According to r2SCAN+rVV10, ScBi3As4 in Pmn21 has a density ρ of 7.90 g cm⁻³, a ΔE vs. competing phases of 95 meV per atom, a cohesive energy of 3.35 eV/atom and a N(E_F) of 0.02 per eV per atom. At the DFT (r2SCAN) level, hexagonal TiCrB₄ (titanium chromium boride) in P6/mmm shows a density ρ of 4.85 g cm⁻³, a ΔE vs. competing phases of 14 meV per atom, a cohesive energy of 6.19 eV/atom and a N(E_F) of 0.28 per eV per atom.